{"compound": "CaAuSn", "space_group": "Imm2", "system": "r²SCAN geometry, a < b < c setting", "method": "r2SCAN", "Fermi velocity averaged over the Fermi surface [×10⁵ m/s]": 6.48}
{"compound": "Ta2Se", "space_group": "P4/nmm", "system": "r2SCAN structure", "method": "r²SCAN + SOC", "remark": "without dispersion, so weakly bound layers or chains may lie too far apart", "Fermi velocity averaged over the Fermi surface [×10⁵ m/s]": 2.38}
{"compound": "Y4C5", "space_group": "Pbam", "system": "r²SCAN geometry, c < a < b setting", "method": "LAK", "Fermi velocity averaged over the Fermi surface [×10⁵ m/s]": 4.80}
{"compound": "Cu3AsS4", "space_group": "P-43m", "system": "r2SCAN-relaxed structure", "method": "PBEsol", "Fermi velocity averaged over the Fermi surface [×10⁵ m/s]": 3.94}
{"compound": "YNiIn", "space_group": "P-62m", "system": "r2SCAN-relaxed structure", "method": "HSE06", "Fermi velocity averaged over the Fermi surface [×10⁵ m/s]": 5.11}
{"compound": "Zr5Sn3S", "space_group": "P6_3/mcm", "system": "r2SCAN-relaxed structure", "method": "r2SCAN", "Fermi velocity averaged over the Fermi surface [×10⁵ m/s]": 3.87}
{"compound": "Ti2Ga3", "space_group": "P4/m", "system": "r2SCAN structure", "method": "r²SCAN + SOC", "Fermi velocity averaged over the Fermi surface [×10⁵ m/s]": 4.19}
{"compound": "L12 LaPd3", "space_group": "Pm-3m", "system": "r2SCAN-relaxed structure", "method": "r²SCAN + SOC", "Fermi velocity averaged over the Fermi surface [×10⁵ m/s]": 8.15}
{"compound": "CaPdSi", "space_group": "P2_1/c", "system": "r²SCAN meta-GGA geometry, axes labelled c, a, b from longest to shortest", "method": "r2SCAN", "Fermi velocity averaged over the Fermi surface [×10⁵ m/s]": 4.50}
{"compound": "K3Hg11", "space_group": "Immm", "system": "r2SCAN structure, axes a < b < c", "method": "r2SCAN", "Fermi velocity averaged over the Fermi surface [×10⁵ m/s]": 6.49}
{"compound": "La2Pd2Pb", "space_group": "P4/mbm", "system": "r2SCAN-relaxed structure", "method": "HSE06", "Fermi velocity averaged over the Fermi surface [×10⁵ m/s]": 5.96}
{"compound": "D022 Al3Hf", "space_group": "I4/mmm", "system": "r2SCAN-relaxed structure", "method": "LAK", "Fermi velocity averaged over the Fermi surface [×10⁵ m/s]": 8.15}
{"compound": "half-Heusler MgCuBi", "system": "r2SCAN-relaxed structure", "method": "r²SCAN + SOC", "Fermi velocity averaged over the Fermi surface [×10⁵ m/s]": 7.38}
{"compound": "Ca2SnGe2", "space_group": "P4/mbm", "system": "r2SCAN-relaxed structure", "method": "PBEsol", "Fermi velocity averaged over the Fermi surface [×10⁵ m/s]": 6.62}
{"compound": "LaAuAl3", "space_group": "I4mm", "system": "r2SCAN-relaxed structure", "method": "LAK", "Fermi velocity averaged over the Fermi surface [×10⁵ m/s]": 8.25}
{"compound": "PbTaS2", "space_group": "P63/mmc", "system": "r2SCAN structure", "method": "r²SCAN + SOC", "Fermi velocity averaged over the Fermi surface [×10⁵ m/s]": 7.98}